Computed values

[PBEsol] Ti-doped polar orthorhombic HfO2 (Pca2₁) with Ti on 6.25% of cation sites, (001) thin film under -1% epitaxial strain, equal biaxial, one Hf30Ti2O64 SQS supercell, single-domain, Cartesian 1 along the longest lattice vector of the polar cell, 3 along +P with fluorite as the zero of polarization (remark: not checked against measurements): elastic tensor component C11 = 417 GPa, elastic tensor component C22 = 401 GPa, elastic tensor component C33 = 402 GPa, elastic tensor component C23 = 138 GPa, elastic tensor component C13 = 125 GPa, elastic tensor component C12 = 170 GPa